DFT results

amorphous In-Ga-Zn oxide (In:Ga:Zn = 2:1:2), metal with a share of the trapped electrons at interstitial H (charge -1; with two electrons trapped on metals) | r2SCAN ΔSCF (remark: not checked against measurements; a learned potential made the glass; most sites may ionize in a larger cell; some sites aren't minima in HSE06; most sites include a lasting rearrangement of the glass; most sites are probably less stable than at charge +1) | 1σ spread of the In 3d core-level binding-energy shift over 34 sites where that atom is In: 0.24 eV
amorphous In-Ga-Zn oxide (In:Ga:Zn = 2:3:1), nearest metal to an H on metal at an O vacancy holding one H (charge -1; with two electrons trapped on metals) | HSE06 ΔSCF on r2SCAN geometries (remark: not checked against measurements; a learned potential made the glass; most sites are probably less stable than at charge +1) | 1σ spread of the In 3d core-level binding-energy shift over 5 sites where that atom is In: 0.31 eV
low-density a-InGaZnO4 (ρ = 5.24 g/cm³), metal atom (of those within 4 Å) whose 1s level changes most at interstitial H (charge +1) | LAK ΔSCF on r2SCAN geometries (remark: not checked against measurements; a learned potential made the glass; most sites include a lasting rearrangement of the glass) | 1σ spread of the In 3d core-level binding-energy shift over 7 sites where that atom is In: 0.25 eV